Computed values

amorphous phase of InGaZnO$_{4}$ (270 K/ps quench), O atom (bonded to 2 In, 1 Ga and 1 Zn at 2.02 to 2.24 Å), defect-free, melt-quenched sample 3; LAK on r2SCAN geometries (remark: such values missed their lab check; a learned potential made the glass); ¹⁷O quadrupole coupling constant (C_Q): -2.25 MHz